Calculated properties

HSE06 hybrid DFT predicts that RuMoTaV (P4mm) (remark: doubtful: it includes the strain energy of another functional's geometry) has a heat of formation of -0.40 eV/atom. DFT (PBEsol) predicts that Ru2W2V3Ta5 (I4mm) has a heat of formation of -0.18 eV/atom. r2SCAN meta-GGA gives GaRuMg2 (Imm2) a heat of formation of -0.22 eV/atom. DFT (PBEsol) predicts that Hg3Pb3Se5Te (P3m1) has a heat of formation of -0.21 eV/atom. rev-vdW-DF2 predicts that PbFeAg2S4 (Fmm2) (remark: doubtful: it includes the strain energy of another functional's geometry) has a heat of formation of -0.27 eV/atom. r2SCAN meta-GGA predicts that SnCd2SiAs4 (I-4) has a heat of formation of -0.20 eV/atom. RPA@r²SCAN predicts that KBeAs (P-6m2) has a heat of formation of -0.53 eV/atom. r2SCAN meta-GGA predicts that ordered Mg0.875Hg0.125O (Pmmm) has a heat of formation of -2.60 eV/atom. DFT (PBEsol) gives Hf2MgN (Cmcm) a heat of formation of -0.91 eV/atom. vdW-DF-cx predicts that zinc metagermanate (ZnGeO3) (Amm2) has a heat of formation of -1.62 eV/atom. SOGGA gives PdPt3Se4 (C2/m) a heat of formation of -0.14 eV/atom. DFT-LDA predicts that InAu2Cu (P4/mmm) (remark: doubtful: it includes the strain energy of another functional's geometry) has a heat of formation of -0.10 eV/atom. MS1 gives Hf2CSn MAX phase (remark: doubtful: it includes the strain energy of another functional's geometry) a heat of formation of -0.81 eV/atom. DFT-LDA predicts that AuRbC2 (P4/mmm) has a heat of formation of 0.38 eV/atom. WC predicts that Zn2Mg2Sr (C2/m) has a heat of formation of -0.13 eV/atom. MACE-MPA-0 (machine-learned potential) predicts that Ti4Mo3Pt (Pmmm) has a heat of formation of -0.36 eV/atom.